formula, symmetry, case, functional, remark, result
Si3N4 on the polar faces of GaN, -, Si atom (bonded to 3 N at 1.75 to 1.85 Å and 2 Si at 2.28 to 2.47 Å; 1.3 Å from the defect's centre; 4.7 Å into the amorphous Si3N4 from the interface at the N face (000-1) of GaN) at an N vacancy (charge -1; 5.3 Å into the amorphous Si3N4 from the interface at the N face (000-1) of GaN) in a stack, HSE06 ΔSCF, atoms' shifts narrowly missed their lab check; one small model of the interface; the frozen core made Si's shifts 12% too large in test molecules, core-level Si 2p binding-energy shift (relative to the mean line inside the amorphous Si3N4 without the defect) -1.92 eV
monoclinic BiSbTe3, #10, "point defect Er_Bi, atomically ordered alloy", HSE06, this method missed its lab check, only stable charge 0.00 e
low quartz (SiO2), -, "C_Si–Zr_Si center, charge -1, spin 1/2, about C1 symmetry, nucleus: Si with 4 O at 1.61 to 1.63 Å, 2.57 Å from the atom with the most spin", PBEsol on HSE06 geometries, "a lower, rearranged state exists; the isotropic part lacks core polarization", isotropic ²⁹Si hyperfine coupling a -7.08 MHz; axial ²⁹Si hyperfine coupling b (A∥ = a + 2b) -1.46 MHz
As substituting for Si at the metastable form of the coincidence interface of Si-terminated NiSi2(111) with O-terminated α-quartz SiO2(0001), -, "one solute atom per 0.88 nm², matched at 7:4 surface cells, rotated by 19.1°, SiO2 strained by 2.4% and 2.4%", RPBE, "not checked against measurements; an idealized interface, with no sites tried inside the SiO2; the partner has distorted; the clean interface may be only metastable", segregation energy from a substitutional site in bulk NiSi2 (negative if bound) (most stable site) -1.03 eV
wurtzite BeO containing 41.7 at.% zinc relative to total cations, -, "unstressed, one Be28Zn20O48 SQS, +P to −P along the lowest unconstrained path located, 48 f.u. switched", HSE06 on r2SCAN+rVV10 geometries, -, computed band gap (at the transition state) 4.51 eV
amorphous In-Ga-O with In:Ga = 1:5, -, "O atom (neighbours Ga at 1.83 Å (which has 4 O), Ga at 1.85 Å (4 O), Ga at 1.98 Å (5 O)), quenched sample no. 1, free of defects, convolved with a 1 eV broadening function, energies calibrated on the observed peak of ZnO", LAK with a full core hole on r2SCAN geometries, such values missed their lab check; a learned potential made the glass, onset of the O K-edge absorption (where the cross-section reaches 0.25 Mb) 532.84 eV; centroid of the O K-edge absorption (over 528 to 548 eV) 538.73 eV; peak energy of the O K-edge absorption (the only peak) 534.3 eV
interstitial hydrogen in amorphous indium tin oxide (In:Sn = 1:1), -, "hydroxyl O bridging two In at 2.10 and 2.35 Å and one Sn at 2.34 Å, 1.92 Å between H and the next-closest O, defect in the +1 state", r2SCAN, a learned potential made the glass; this method's wavenumbers just missed their lab check, harmonic O-H stretch wavenumber 3586 cm-1; O-H bond length 0.974 Å; Bader charge of H 0.61 e
cubic TiN, #225, "C bound to the Ti vacancy, C coordination: 1 N, host N off-site", PBEsol on rescaled r2SCAN geometries, not checked against measurements, "binding energy of interstitial C to the vacancy (positive if they attract, without zero-point energy) 1.29 eV; binding energy of interstitial C to the vacancy (positive if they attract, with zero-point energy from r2SCAN) 1.26 eV"
gaseous PtCl2(cod), -, "name: dichloro(1,5-cyclooctadiene)platinum", ωB97M-V//ωB97X-D3(BJ), -, change in the cation's energy on relaxing from the neutral's geometry -0.28 eV; change in the anion's energy on relaxing from the neutral's geometry -0.80 eV
bare GaN(10-10), -, "surface N atom (bonded to H and 3 Ga; level with the adsorbate-free surface's top heavy atom) beside reacted hexafluoroacetylacetone (enol) (split into C5HF6O2 (on Ga and N) and H (on N)), coverage 1.01 per nm²", r2SCAN on r2SCAN+rVV10 geometries, other products may be lower, "Bader charge of N (ground state) -1.50 e; Bader charge of N (with the core hole, counting its charge) -1.34 e"
Al3Sc, Pm-3m, "L12 structure, under a constant hydrostatic tension of 2 GPa, in tension along [100], other stresses relaxed, stress and strain counted from the hydrostatic state", r2SCAN, past the first instability in r2SCAN, "transverse strain (perpendicular to the load and to [010], at 12.5% tensile strain) -1.6 %; transverse strain (perpendicular to the load and to [010], at 15% tensile strain) -1.9 %; transverse strain (perpendicular to the load and to [010], at 17.5% tensile strain) -2.2 %; transverse strain (perpendicular to the load and to [010], at 20% tensile strain) -2.4 %; transverse strain (perpendicular to the load and to [010], at 22.5% tensile strain) -2.5 %; transverse strain (perpendicular to the load and to [010], at 25% tensile strain) -2.7 %"
monoclinic ZrO2, -, "Ge_Zr–F_i center, charge 0, spin 1/2, about C1 symmetry, nucleus: O with 1 O at 2.07 Å and 3 Zr at 2.10 to 2.16 Å, 2.07 Å from the atom with the most spin", PBEsol on HSE06 geometries, "a lower, rearranged state exists", isotropic ¹⁷O hyperfine coupling a -34.2 MHz; axial ¹⁷O hyperfine coupling b (A∥ = a + 2b) -58.0 MHz; quadrupole coupling eQVzz/h of ¹⁷O -4.01 MHz; net spin on the atom (in its Voronoi cell) 0.362 electrons
cubic NiAl, #221, "atomic O adsorbate on the (110)-oriented surface, (5 4 -1) stepped surface, unreconstructed, step direction [1-11], terrace width 10.5 Å, one O every 9.9 Å along the step, O at the step bonding to 1 edge Al, 1 Al at the step base and 1 edge Ni", r2SCAN+rVV10 on rescaled PBEsol geometries, not checked against measurements, energy relative to its best terrace site -0.28 eV
metathesis reaction Co(CH2CHCH2)(CO)3 + SiH(CH3)3 → CoH(CO)3 + Si(CH2CHCH2)(CH3)3 in the gas phase, -, -, ωB97M-V//ωB97X-D3(BJ), not checked against measurements, "activation enthalpy at 298 K (from separated reactants, singlet path) 126.4 kJ/mol"
ordered Hf0.5Zr0.5O2, #7, "La_Hf–Ta_Hf center, polar orthorhombic phase, Hf and Zr in alternate (001) planes, charge -1, spin 1/2, about C1 symmetry, nucleus: La with 8 O at 2.22 to 2.96 Å, part of the defect, 3.79 Å from the atom with the most spin", HSE06, -, net spin on the atom (in its Voronoi cell) 0.005 electrons; net d spin on the atom (in its PAW sphere) 0.002 electrons; net f spin on the atom (in its PAW sphere) 0.002 electrons
bilayer of GaSe-type GaInS2 (S-Ga-In-S from the bottom) on ZrS2 with its upper layer shifted 1/6 of the cell's long diagonal from AbC CbbC stacking, -, "bottom-to-top lettering, capital letters mark anions, one common strained lattice for all layers, AbC AccA registry at 1/3", r2SCAN+rVV10, not checked against measurements, energy relative to AbC AccA stacking 44.91 meV per unit cell; interlayer spacing between the facing atomic planes 3.418 Å; electrostatic potential step (vacuum above minus below) -324.8 mV
"tetragonal Hf0.5Zr0.5O2:Se (P42/nmc), 1.56% anion-site substitution", -, "fully relaxed, single Hf16Zr16O63Se SQS", PBEsol, "not checked against measurements; the tetragonal cell is distorted, and is tetragonal only on average", mean optical permittivity 5.44
a-HfO2-coated a-SiO2, -, "O vacancy with added 2 H (charge -2; 1.1 Å into the amorphous HfO2 from the interface; nearest its centre are H at 0.9 Å, H at 1.1 Å and Hf at 1.6 Å) in a stack", PBEsol on HSE06 geometries, atoms' shifts narrowly missed their lab check; one small model of the interface, initial-state O 1s binding-energy shift caused by the defect (one atom 3.3 Å from the defect's centre) -0.29 eV; initial-state O 1s binding-energy shift caused by the defect (one atom 3.6 Å from the defect's centre) -1.01 eV; initial-state Hf 4f binding-energy shift caused by the defect (one atom 3.6 Å from the defect's centre) -0.43 eV; initial-state Hf 4f binding-energy shift caused by the defect (one atom 3.7 Å from the defect's centre) -0.41 eV; initial-state Si 2p binding-energy shift caused by the defect (one atom 3.8 Å from the defect's centre) -0.75 eV; initial-state O 1s binding-energy shift caused by the defect (one atom 4.5 Å from the defect's centre) -0.27 eV
amorphous In-Ga oxide (In:Ga = 1:2), -, "Ga atom (bonded to 4 O at 1.82 to 1.96 Å), defect-free, quenched sample 8", r2SCAN, such values missed their lab check; a learned potential made the glass, quadrupole coupling C_Q of ⁷¹Ga 25.0 MHz; field-gradient asymmetry η 0.59
reactant complex of the gas-phase abstraction Rh(acac)(cod) + CH3 → Rh(CH3C(O)CHC(CH2)O)(cod) + CH4, -, "doublet; acac: acetylacetonate, cod: 1,5-cyclooctadiene", ωB97X-D3(BJ), -, C-H distance (bond that the reaction breaks) 1.10 Å; C-H Mayer bond order (bond that the reaction breaks) 0.95; C-H distance (bond that the reaction forms) 4.47 Å; C-H Mayer bond order (bond that the reaction forms) 0.00
wurtzite AlN, P63mc, "interstitial Al, net spin 0 μB at charge +1 and 1 μB at charge 0", DD-r2SCAN + one-dimensional multiphonon theory with HSE06 coupling, "other routes probably dominate; such values missed their lab check badly, and real capture can be far faster", direct multiphonon capture cross-section at 300 K (electron capture at charge +1) 3.1e-15 cm²
Si, Fd-3m, "Zr on Si's site at the 90° Shockley partial, Burgers vector 1/6⟨112⟩, line along ⟨110⟩, glide plane (111), core structure: glide set, with the double-period reconstruction, one defect per 15.4 Å of line", r2SCAN, -, "distance from Zr to its nearest atom (in the bulk, charge 0) 2.54 Å; Löwdin charge of Zr (in the bulk, charge 0) 0.62 e; relaxation volume (in the bulk, charge 0) 6.6 Å³"
pristine In0.5Ga0.5As(110), -, "etch step *GaCl2 + HCl(g) → *GaCl2-Cl + H (on 1 As), where Cl is shared with Ga (HCl splitting its H-Cl bond; once the site has reacted with 2 HCl), computational cell spanning 1.46 nm² in the surface plane", r2SCAN+rVV10, the alloy is an ordered stand-in; the molecule first splits at other atoms; the reference surface relaxed to a lower form; the saddle covers only a later part of the step; the site starts with other ligands than the equation's; charges from the smooth valence density, total Bader charge of the atoms that came from the gas (at the transition state) -0.84 e
A-type La2O3, -, "Al_La–Ge_La center, q = 0, S = 1/2, approximately C1 symmetry", PBEsol on HSE06 geometries, this charge is never the stable one, net spin on all the Al atoms 0.01 electrons; net spin on all the Ge atoms 0.45 electrons; net spin on all the La atoms 0.06 electrons; net spin on all the O atoms 0.49 electrons